First-principles data

wurtzite GaN [P63mc], Be on Ga's site next to interstitial F, charge -1, spin 1/2, about Cs symmetry, nucleus: F with 1 Be at 1.54 Å, part of the defect, 2.05 Å from the atom with the most spin / PBEsol on HSE06 geometries (remark: in a test radical the isotropic part was over 25% off the all-electron value) / ¹⁹F isotropic hfc constant 424 MHz / anisotropic ¹⁹F hyperfine constant b (A∥ = a + 2b) 238 MHz
orthorhombic HfO2 [Pca21], F_O–Ti_Hf, charge -1, spin 1, on the O site with 3 Hf at a mean 2.10 Å, about C1 symmetry, nucleus: F with 1 Ti at 2.20 Å, 2 Hf at 2.20 to 2.23 Å and 1 O at 2.45 Å, part of the defect, 2.2 Å from the atom with the most spin / HSE06 hybrid DFT (remark: the electron may be partly the host's own; in a test radical the isotropic part was over 25% off the all-electron value) / ¹⁹F isotropic hfc constant -3.26 MHz / anisotropic ¹⁹F hyperfine constant b (A∥ = a + 2b) -3.16 MHz